At the r²SCAN + SOC level, tantalum cobalt phosphide (Ta2Co12P7) (space group P-6, No. 174) shows a magneto-crystalline anisotropy energy density K_MCA of -0.019 MJ/m³ and a magnetic anisotropy energy (MAE) of -0.0023 meV per magnetic atom.

At the r²SCAN + SOC level, MnCoPtZn intermetallic (space group F-43m, No. 216) shows a magneto-crystalline anisotropy energy density K_MCA of 1.44 MJ/m³ and a magnetic anisotropy energy (MAE) of 0.24 meV per magnetic atom.

At the r²SCAN + SOC level, zirconium vanadium arsenide (ZrVAs) (space group I4/mmm, No. 139) shows a magneto-crystalline anisotropy energy density K_MCA of 0.22 MJ/m³ and a magnetic anisotropy energy (MAE) of 0.068 meV per magnetic atom.

At the r²SCAN + SOC level, NbNi2Pt8 intermetallic (space group C2/m, No. 12) shows a magneto-crystalline anisotropy energy density K_MCA of 0.76 MJ/m³, a magnetic anisotropy energy (MAE) of 0.39 meV per magnetic atom, a magnetocrystalline anisotropy field μ₀H_A of 9.2 T, a magnetic hardness parameter of 4.71 and a theoretical (BH)_max of 9 kJ/m³.

According to r²SCAN + SOC, Y2MnCo intermetallic (space group Amm2, No. 38) has a magneto-crystalline anisotropy energy density K_MCA of 0.066 MJ/m³ and a magnetic anisotropy energy (MAE) of 0.018 meV per magnetic atom.

According to r²SCAN + SOC, Ni3RhPt12 intermetallic (space group P4/mmm, No. 123) has a magneto-crystalline anisotropy energy density K_MCA of -1.91 MJ/m³ and a magnetic anisotropy energy (MAE) of -0.69 meV per magnetic atom.

At the r²SCAN + SOC level, V3Pd5 intermetallic (space group Cmmm, No. 65) shows a magneto-crystalline anisotropy energy density K_MCA of 0.34 MJ/m³ and a magnetic anisotropy energy (MAE) of 0.082 meV per magnetic atom.

According to r²SCAN + SOC, barium manganese platinum antimonide (Ba2MnPt3Sb4) (space group P-4m2, No. 115) has a magneto-crystalline anisotropy energy density K_MCA of -0.055 MJ/m³ and a magnetic anisotropy energy (MAE) of -0.083 meV per magnetic atom.

According to r²SCAN + SOC, LaNbNi10 intermetallic (space group Pmmm, No. 47) has a magneto-crystalline anisotropy energy density K_MCA of 0.029 MJ/m³ and a magnetic anisotropy energy (MAE) of 0.0028 meV per magnetic atom.

At the r²SCAN + SOC level, Mn5Ir intermetallic (space group Amm2, No. 38) shows a magneto-crystalline anisotropy energy density K_MCA of 2.32 MJ/m³ and a magnetic anisotropy energy (MAE) of 0.25 meV per magnetic atom.

According to r²SCAN + SOC, copper indium chromium sulfide (CuInCr4S8) (space group R3m, No. 160) has a magneto-crystalline anisotropy energy density K_MCA of -0.0093 MJ/m³ and a magnetic anisotropy energy (MAE) of -0.0037 meV per magnetic atom.

According to r²SCAN + SOC, FeZn2 intermetallic (space group Cmcm, No. 63) has a magneto-crystalline anisotropy energy density K_MCA of 0.021 MJ/m³ and a magnetic anisotropy energy (MAE) of 0.0051 meV per magnetic atom.

At the r²SCAN + SOC level, chromium nickel phosphide (CrNiP2) (space group Pmc21, No. 26) shows a magneto-crystalline anisotropy energy density K_MCA of 0.044 MJ/m³ and a magnetic anisotropy energy (MAE) of 0.013 meV per magnetic atom.

At the r²SCAN + SOC level, MnRhPt3 intermetallic (space group Cmcm, No. 63) shows a magneto-crystalline anisotropy energy density K_MCA of 1.76 MJ/m³ and a magnetic anisotropy energy (MAE) of 0.81 meV per magnetic atom.

According to r²SCAN + SOC, MnRhZn6 intermetallic (space group P-6m2, No. 187) has a magneto-crystalline anisotropy energy density K_MCA of -0.076 MJ/m³ and a magnetic anisotropy energy (MAE) of -0.051 meV per magnetic atom.

At the r²SCAN + SOC level, NbCrFe intermetallic (space group Amm2, No. 38) shows a magneto-crystalline anisotropy energy density K_MCA of 0.23 MJ/m³ and a magnetic anisotropy energy (MAE) of 0.029 meV per magnetic atom.

At the r²SCAN + SOC level, Y2Co12B7 (space group P-6) shows a magneto-crystalline anisotropy energy density K_MCA of -0.48 MJ/m³ and a magnetic anisotropy energy (MAE) of -0.20 meV per magnetic atom.

At the r²SCAN + SOC level, manganese nickel germanide (MnNiGe) (space group P-62m, No. 189) shows a magneto-crystalline anisotropy energy density K_MCA of 0.033 MJ/m³ and a magnetic anisotropy energy (MAE) of 0.0083 meV per magnetic atom.

According to r²SCAN + SOC, Ti2Co2Pd (space group P4/mbm) has a magneto-crystalline anisotropy energy density K_MCA of 0.22 MJ/m³ and a magnetic anisotropy energy (MAE) of 0.046 meV per magnetic atom.

At the r²SCAN + SOC level, Fe13Pt3 intermetallic (space group Amm2, No. 38) shows a magneto-crystalline anisotropy energy density K_MCA of 1.08 MJ/m³, a magnetic anisotropy energy (MAE) of 0.11 meV per magnetic atom, a magnetocrystalline anisotropy field μ₀H_A of 1.2 T, a magnetic hardness parameter of 0.53 and a theoretical (BH)_max of 975 kJ/m³.

According to r²SCAN + SOC, Au1 Ga2 Ir2 Mn1 Ti2 (space group Pmm2, No. 25) has a magneto-crystalline anisotropy energy density K_MCA of 0.19 MJ/m³ and a magnetic anisotropy energy (MAE) of 0.14 meV per magnetic atom.

At the r²SCAN + SOC level, HfMn2Si2 (space group I4/mmm) shows a magneto-crystalline anisotropy energy density K_MCA of 0.52 MJ/m³.

According to r²SCAN + SOC, Ti5Sb3 (space group P63/mcm) has a magneto-crystalline anisotropy energy density K_MCA of 0.47 MJ/m³ and a magnetic anisotropy energy (MAE) of 0.15 meV per magnetic atom.

According to r²SCAN + SOC, Nb2CrRh9 intermetallic (space group P4/mmm, No. 123) has a magneto-crystalline anisotropy energy density K_MCA of -0.012 MJ/m³ and a magnetic anisotropy energy (MAE) of -0.013 meV per magnetic atom.

According to r²SCAN + SOC, cesium barium iron fluoride (CsBaFe3F12) (space group C2/c, No. 15) has a magneto-crystalline anisotropy energy density K_MCA of 0.015 MJ/m³ and a magnetic anisotropy energy (MAE) of 0.0086 meV per magnetic atom.

At the r²SCAN + SOC level, Ni5Pt7 intermetallic (space group Pmm2, No. 25) shows a magneto-crystalline anisotropy energy density K_MCA of 1.27 MJ/m³, a magnetic anisotropy energy (MAE) of 0.26 meV per magnetic atom, a magnetocrystalline anisotropy field μ₀H_A of 6.5 T, a magnetic hardness parameter of 2.59 and a theoretical (BH)_max of 47 kJ/m³.

At the r²SCAN + SOC level, YTiAu4 (space group P4/mmm) shows a magneto-crystalline anisotropy energy density K_MCA of 0.055 MJ/m³ and a magnetic anisotropy energy (MAE) of 0.039 meV per magnetic atom.

According to r²SCAN + SOC, SrCo4Zn8 intermetallic (space group I4/mmm, No. 139) has a magneto-crystalline anisotropy energy density K_MCA of 0.27 MJ/m³, a magnetic anisotropy energy (MAE) of 0.080 meV per magnetic atom, a magnetocrystalline anisotropy field μ₀H_A of 2.0 T, a magnetic hardness parameter of 1.75 and a theoretical (BH)_max of 22 kJ/m³.

According to r²SCAN + SOC, Al2 Cr1 Ir2 Ni1 V2 (space group P-4m2, No. 115) has a magneto-crystalline anisotropy energy density K_MCA of -0.20 MJ/m³ and a magnetic anisotropy energy (MAE) of -0.032 meV per magnetic atom.

At the r²SCAN + SOC level, Ti3Co2Ir intermetallic (space group P4/mmm, No. 123) shows a magneto-crystalline anisotropy energy density K_MCA of -0.29 MJ/m³ and a magnetic anisotropy energy (MAE) of -0.075 meV per magnetic atom.

At the r²SCAN + SOC level, iron germanide (Fe8Ge) (space group I4/mmm, No. 139) shows a magneto-crystalline anisotropy energy density K_MCA of -1.11 MJ/m³ and a magnetic anisotropy energy (MAE) of -0.094 meV per magnetic atom.

At the r²SCAN + SOC level, Ca1 F1 Mg1 Mn1 O4 (space group C2/c, No. 15) shows a magneto-crystalline anisotropy energy density K_MCA of 0.0028 MJ/m³ and a magnetic anisotropy energy (MAE) of 0.0017 meV per magnetic atom.